Simulation summary

[r²SCAN] Pb₃ZnSn₂Te₆ (Amm2), on the lattice of Pb3CdSn2Te6: lowest zone-center optical phonon frequency (negative if imaginary) = -100.3 cm⁻¹
[r²SCAN] GaO (Imm2), -1% uniaxial strain along [010]: lowest zone-center optical phonon frequency (negative if imaginary) = 150.7 cm⁻¹, mean clamped-ion dielectric constant = 4.097, long-wavelength refractive index n∞ averaged over polarisation directions = 2.024